compound & symmetry & case & theory & work function [eV] \\
\hline
orthorhombic Y$_3$AsS$_2$(100) & Immm, #71 & 5.9 Å film & r2SCAN+rVV10 & 2.82 \\
hexagonal Mg$_3$RhCu$_2$In$_3$(10$\bar{1}$0) & P$\bar{6}$2m, #189 & 13.1 Å film & DFT (r2SCAN) & 4.12 \\
Ti$_2$C & - & (100) surface slab, about 10 Å thick & hybrid DFT (HSE06) & 2.49 \\
HfNbTi2O8 & Cmmm & (100) surface, 9.9 Å film & DFT (r2SCAN) & 4.41 \\